When Y(BH4)Br2 (I222) is calculated with derived from G0W0 with the Bethe-Salpeter equation (from r2SCAN), the calculated distance of the optical gap E_opt from 4.4 eV is 0.38 eV.